r2SCAN+rVV10 predicts that RhCs3Br6 in No. 12 has a hole mass (along b) of 5.6 m_e, a hole mass (along a) of 8.8 m_e and a hole mass (normal to the ab plane) of 46 m_e.
DFT (r2SCAN) predicts that Ac2AgCsF8 in No. 10 has a hole mass (along b) of 12 m_e and a hole mass (along a) of 32 m_e.
r2SCAN+U gives Ba3Fe10SnO20 in C2/m a hole mass (at 29° from the normal to the ab plane) of 5.5 m_e, a hole mass (at 14° from [10−1]) of 11 m_e and a hole mass (along b) of 38 m_e.
DFT (r2SCAN) predicts that LaPb2SbO6 in No. 148 has a hole mass (in the ab plane) of 2.1 m_e and a hole mass (along c) of 1.0 m_e.
r2SCAN+rVV10 gives NbTaBaS6 in No. 143 a hole mass (in the ab plane) of 1.1 m_e and a hole mass (along c) of 2.6 m_e.
r2SCAN+rVV10 gives C7H5O2Cl in No. 4 a hole mass (along b) of 8.4 m_e, a hole mass (at 10° from a) of 11 m_e and a hole mass (at 10° from the normal to the ab plane) of 26 m_e.
DFT (r2SCAN) predicts that CdSbS2Cl in No. 62 has a hole mass (along b) of 2.1 m_e, a hole mass (along c) of 2.7 m_e and a hole mass (along a) of 3.2 m_e.
r2SCAN+U gives FeLa2CaO6 in No. 2 a hole mass (at 16° from a) of 9.1 m_e, a hole mass (at 14° from [1−1−1]) of 14 m_e and a hole mass (at 22° from [01−1]) of 32 m_e.
DFT (r2SCAN) predicts that NpYLi2S4 in No. 10 has a hole mass (at 12° from [10−1]) of 1.9 m_e, a hole mass (at 14° from [101]) of 5.7 m_e and a hole mass (along b) of 9.0 m_e.
DFT (r2SCAN) gives Zn2NaRbF6 in No. 123 a hole mass (in the ab plane) of 1.7 m_e and a hole mass (along c) of 0.92 m_e.
r2SCAN+rVV10 gives Tl2CdI2Cl2 in I4/mmm a hole mass (in the ab plane) of 0.97 m_e and a hole mass (along c) of 12 m_e.
r2SCAN+U+rVV10 gives PdFeBr4 in No. 82 a hole mass (in the ab plane) of 5.4 m_e and a hole mass (along c) of 3.0 m_e.
r2SCAN+rVV10 predicts that HfPbNa2Te4 in No. 10 has a hole mass (at 5° from the normal to the bc plane) of 0.25 m_e, a hole mass (along b) of 0.69 m_e and a hole mass (at 5° from c) of 1.8 m_e.
DFT (r2SCAN) predicts that Np2BaNa2O7 in No. 139 has a hole mass (in the ab plane) of 1.8 m_e.
r2SCAN+rVV10 predicts that Au2BaGeS4 in No. 23 has a hole mass (along b) of 0.32 m_e, a hole mass (along c) of 0.48 m_e and a hole mass (along a) of 1.6 m_e.
DFT (r2SCAN) predicts that In2Ca3P4 in No. 58 has a hole mass (along a) of 0.18 m_e, a hole mass (along b) of 0.76 m_e and a hole mass (along c) of 0.85 m_e.
r2SCAN+U gives Co6Zn2Sr12O25 in No. 12 a hole mass (along a) of 0.76 m_e, a hole mass (along b) of 0.76 m_e and a hole mass (normal to the ab plane) of 35 m_e.
r2SCAN+U gives UGa2BaBr8 in No. 10 a hole mass (at 12° from [10−1]) of 1.2 m_e, a hole mass (at 11° from [101]) of 3.3 m_e and a hole mass (along b) of 6.8 m_e.
DFT (r2SCAN) predicts that VTiLa2N5 in No. 36 has a hole mass (along c) of 0.72 m_e, a hole mass (along a) of 1.1 m_e and a hole mass (along b) of 1.2 m_e.
DFT (r2SCAN) gives Ti5Sr4RaO15 in No. 123 a hole mass (in the ab plane) of 2.1 m_e and a hole mass (along c) of 2.6 m_e.
DFT (r2SCAN) gives Pa2AgLiO6 in No. 146 a hole mass (in the ab plane) of 2.7 m_e and a hole mass (along c) of 16 m_e.
DFT (r2SCAN) gives Tl3YB2O6 in No. 164 a hole mass (in the ab plane) of 1.9 m_e.
r2SCAN+rVV10 predicts that K2AgSrCl5 in Cmc21 has a hole mass (along a) of 1.4 m_e and a hole mass (along c) of 2.4 m_e.
DFT (r2SCAN) gives Y2TlNa3O6 in No. 12 a hole mass (at 6° from the normal to the bc plane) of 2.9 m_e, a hole mass (along b) of 4.3 m_e and a hole mass (at 6° from c) of 8.3 m_e.